{"compound": "substitutional V on the Cu site in amorphous Cu50Zr50", "system": "site average", "method": "r²SCAN", "remark": "this method missed its lab check; a learned potential made the glass; only 1 site gave a value; sites were chosen for an easy hop of the host's atom", "relative activation energy for vacancy hopping vs Cu (barrier difference less binding) [eV]": -0.58}
{"compound": "a Si vacancy with added 2 H near the interface of Si2N2O on Si(001)", "system": "3.5 Å into the Si from interface 1", "method": "HISS", "remark": "one site in one model; one charge is only metastable; the same calculation in HSE06 missed its lab check", "Et − Ev (-1/-2), Si [eV]": 1.67}
{"compound": "diffusion of the pair of substitutional O and a vacancy on N sites along the (10-13) twin boundary in WC-type TaN", "method": "PBEsol", "remark": "not checked against measurements", "migration energy barrier in the [1-210] direction [eV]": 2.70, "migration energy barrier in the [30-3-2] direction [eV]": 5.38, "migration barrier along the easiest direction, referenced to bulk [eV]": -0.96, "migration barrier in the easiest direction minus the bulk's, plus the segregation energy [eV]": -4.92}
{"compound": "Zn4SeS3", "space_group": "P-43m", "system": "Co on Zn's site, an ordered alloy", "method": "DD-RSH-CAM", "nearest-neighbor Co-S distance (charge state 0) [angstrom]": 2.37, "magnitude of the Co displacement from its lattice site for defect charge 0 [angstrom]": 0.01}